compound  case  theory  remark  d(Ta–Cl) at the TS (bond cleaved) [Å]  minimum possible magnitude of the imaginary frequency at the saddle point [1/cm]
clean Pt(111)  reaction TaCl5 → TaCl4* + Cl* (dissociative adsorption), A = 1.07 nm² per surface cell  r2SCAN+rVV10  its electronic state is in doubt  3.28  60